DFT results

| Crystal | Space group | System | Method | Result |
|---|---|---|---|---|
| Tl3InTe4 | I-42m, #121 | temperature: 600, bands: hse06, doping: 20 | Boltzmann transport with scattering in proportion to the density of states (r2SCAN's bands fitted to HSE06's, with spin-orbit coupling) | Seebeck coefficient with 10²⁰ electrons per cm³ at 600 K, with scattering in proportion to the density of states -59 μV/K; Seebeck coefficient with 10²⁰ holes per cm³ at 600 K, with scattering in proportion to the density of states 63 μV/K |
| LiRu7Rh4 | P3m1, #156 | - | r2SCAN meta-GGA | net moment 0.0 μB per atom |
| LaAsO4 | I41/amd | temperature: 300 | Boltzmann equation in r2SCAN | mean lattice thermal conductivity at 300 K by the Boltzmann equation in r2SCAN 9.22 W/(m K); lattice thermal conductivity in r2SCAN at 300 K in the worst direction 7.90 W/(m K); ratio of the best direction's lattice thermal conductivity to the worst's at 300 K by the Boltzmann equation in r2SCAN 1.48; mean width of the phonons, as a share of their frequency, at 300 K by the Boltzmann equation in r2SCAN 1.33 %; share of the lattice thermal conductivity that is tunnelling between modes at 300 K by the Boltzmann equation in r2SCAN 3.40 % |
| CuBe18BSe16S4 | P-42m, #111 | temperature: 300 | Boltzmann equation in r2SCAN | mean lattice thermal conductivity in r2SCAN at 300 K 31.8 W/(m K); lattice thermal conductivity in its worst direction at 300 K by the Boltzmann equation in r2SCAN 20.77 W/(m K); ratio of the best direction's lattice thermal conductivity to the worst's at 300 K by the Boltzmann equation in r2SCAN 1.80; mean width of the phonons, as a share of their frequency, at 300 K by the Boltzmann equation in r2SCAN 0.37 %; share of the lattice thermal conductivity that is tunnelling between modes at 300 K by the Boltzmann equation in r2SCAN 1.90 % |